Simulation summary

Ga3Al2As5 (Imm2) was studied in PBE, where its cell parameter a equals 4.075 Å, its lattice constant b equals 20.35 Å, its lattice parameter c equals 5.747 Å, its density equals 4.444 g/cm^3, its ⟨dNN⟩ equals 2.487 Å and its shortest interatomic distance equals 2.483 Å. Y5Sc3In4N12 (I-4m2) was studied in LDA (remark: doubtful: it includes the strain energy of another functional's geometry), where its formation enthalpy equals -1.4 eV atom⁻¹. Within rSCAN, a neutral Au interstitial in SrAu2O4 (I41/a) (28-atom cell, from the pure elements) (remark: doubtful: it includes the strain energy of another functional's geometry) is found to have a defect formation energy of 4.9 eV. Within HSE06, the (11-20) surface of SiC (P3m1) (4.6 Å film) is found to have a computed energy band gap of 0.0 eV. Experimentally, bulk SiC (α, P63mc) has a band gap of 3.03 eV (0 K, indirect).